α-cristobalite SiO2(101) with 4.9 single silanols per nm², etch step (*CH2)SiF(CH3)2 + HF(g) → *CH3 + SiF2(CH3)2(g) (HF breaking the last Si-C back bond), 1.63 nm² cell by r2SCAN+rVV10 (remark: charges from the smooth valence density) → atoms-in-molecules charge on the reacting carbon atom in the transition structure -1.33 e, atoms-in-molecules charge on the reacting silicon atom in the transition structure 2.92 e, atoms-in-molecules charge on the reacting fluorine atom in the transition structure -0.80 e, atoms-in-molecules charge on the reacting hydrogen atom in the transition structure 0.47 e